DFT results

Rb2AsS3 (P21/c) / r2SCAN / volume per atom 35.8 Å^3/atom
BiInO2 (R-3m) / r²SCAN+rVV10 / volume per atom 16.6 Å^3/atom
chalcopyrite lithium indium diselenide / r²SCAN+rVV10 / volume per atom 25.8 Å^3/atom
TlPaO3 (Pm-3m) / r2SCAN / volume per atom 16.8 Å^3/atom